Calculated properties

Zr2Nb in I4/mmm, on the lattice of Ta2Nb by HSE03+SOC => density of states within about 0.2 eV of the Fermi energy 1.308 states/eV per atom, average Fermi velocity 4.249 10⁵ m/s
PdNiGe in #129, uniaxially strained by +1% along [110] by r²SCAN => density of states within about 0.2 eV of the Fermi energy 0.163 states/eV per atom, energy relative to the unstrained structure 0.824 meV atom⁻¹, applied uniaxial stress (σ > 0 for tension) 1.929 GPa